formula; space group; system; theory; result
Fe2Co; Fmmm; -; LDA; magnetic moment 2.14 μB per atom
tetragonal KLi2AuO2; I4mm, #107; [110] axis strained uniaxially by +1.5%; GGA-PBE; "lattice parameter along the a axis 3.960 Å; lattice parameter c 11.55 Å; volumetric mass density 5.172 g/cc; average nearest-neighbor distance 2.126 Å; shortest bond length from O to its first coordination sphere 2.018 Å; longest O–neighbour distance in the first coordination sphere 2.308 Å"